Calculated properties

HISS predicts that K$_3$Rb$_2$AuO$_2$Te (P$\bar{4}$m2, tetragonal) has a calculated smallest valence-to-conduction band gap at the same k-point of 2.970 eV and an orientationally averaged effective hole mass (harmonic average) of 1.602 mₑ. evGW0@r2SCAN gives ScGaN2 (R-3m) a calculated smallest valence-to-conduction band gap at the same k-point of 4.277 eV. hybrid DFT (HSE06) gives Cd$_4$Sn$_3$S$_7$ (Imm2, orthorhombic) (same cell size and shape as Pb$_4$Sn$_3$S$_7$) (remark: doubtful: a control may not isolate what it is meant to, or may not be quite as described) a calculated smallest valence-to-conduction band gap at the same k-point of 1.384 eV. HSE06+D3 predicts that ordered In$_{0.875}$Ga$_{0.125}$Se$_{0.5}$S$_{0.5}$ (P3m1, trigonal) (under 2 GPa) has a calculated smallest valence-to-conduction band gap at the same k-point of 1.412 eV. MS-PBEl gives ordered In$_{0.4}$Ga$_{0.6}$P$_{0.8}$As$_{0.2}$ (Cm, monoclinic) (-2% [100] uniaxial strain) a calculated smallest valence-to-conduction band gap at the same k-point of 1.235 eV. DFT (r2SCAN) gives Na$_2$CdBr$_4$ (Cmmm, orthorhombic) (-2.25% [001] uniaxial strain) a calculated smallest valence-to-conduction band gap at the same k-point of 3.760 eV. HISS gives cubic Hf$_3$N$_4$ (-2.4% [111] uniaxial strain) a calculated smallest valence-to-conduction band gap at the same k-point of 2.436 eV, an orientationally averaged effective hole mass (harmonic average) of 0.524 mₑ, a ΔE vs. the undeformed cell of 6.443 meV atom⁻¹ and a σ (uniaxial, tension positive) of -8.171 GPa. Measurements on unstrained Hf3N4 (cubic Th3P4 type, I-43d) find a band gap of 1.8 eV (nearly direct; spectroscopy combined with theory, soft X-ray spectroscopy). DFT (PBEsol) predicts that InSiO3 (P-31m) (-3% uniaxial strain along [1-100]) has a calculated smallest valence-to-conduction band gap at the same k-point of 2.142 eV. DFT (LDA) predicts that Sc$_2$O$_3$ (R$\bar{3}$c, rhombohedral) has a calculated smallest valence-to-conduction band gap at the same k-point of 4.209 eV. Experiment gives Sc2O3 (Ia-3) a band gap of 6.0 eV (approximate). vdW-DF predicts that C2H4S2 (Pna21) (at 1.5 GPa) has a calculated smallest valence-to-conduction band gap at the same k-point of 1.969 eV. hybrid DFT (HSE06) gives In$_4$Ga$_3$P$_6$Sb (R3m, rhombohedral) a calculated smallest valence-to-conduction band gap at the same k-point of 0.324 eV and an orientationally averaged effective hole mass (harmonic average) of 0.195 mₑ. hybrid DFT (HSE06) predicts that TlNbO$_4$ (P2/c, monoclinic) (same cell size and shape as InNbO$_4$) has a calculated smallest valence-to-conduction band gap at the same k-point of 4.030 eV.